Computed values

Task: estimate the r2SCAN+rVV10 result for the As$_\text{Te}$ defect (site 1 of 4) in WSTe [P1] (1 of 8 replaced).
Answer: calculated widest gap near the Fermi level 0.630 eV and calculated gap between filled and empty levels 0.000 eV

Task: estimate the PBEsol result for the neutral Li$_\text{i}$ defect in KBaVF$_{6}$ [P3m1] (periodic cell with 27 atoms).
Answer: calculated widest gap near the Fermi level 4.630 eV and calculated gap between filled and empty levels 0.000 eV

Task: estimate the r2SCAN+D3(BJ)-ATM result for In$_{4}$Al$_{7}$GeP$_{12}$ [P1] (well-separated dopants).
Answer: calculated widest gap near the Fermi level 1.167 eV and calculated gap between filled and empty levels 0.305 eV

Task: estimate the HSE06 result for BN [F-43m].
Answer: calculated widest gap near the Fermi level 5.817 eV and calculated gap between filled and empty levels 5.817 eV
Measurements on it find a band gap of 6.4 eV (zincblende, 300 K, indirect).